DFT results

gaseous MoCp, name: (cyclopentadienyl)molybdenum by PBE0-D3(BJ)//ωB97X-D3(BJ) → adiabatic electron affinity 0.97 eV
hafnon (hafnium silicate), B-Si pair (B_Si–Si_Hf), charge 0, spin 1/2, about C1 symmetry, nucleus: O with 2 Si at 1.67 to 1.86 Å and 1 Hf at 2.24 Å, 2.48 Å from the atom with the most spin by DD-PBE0 on HSE06 geometries (remark: a lower, rearranged state exists) → isotropic ¹⁷O hyperfine coupling a -12.8 MHz, axial ¹⁷O hyperfine coupling b (A∥ = a + 2b) -6.64 MHz, quadrupole coupling eQVzz/h of ¹⁷O 4.47 MHz, net spin on the atom (in its Voronoi cell) 0.035 electrons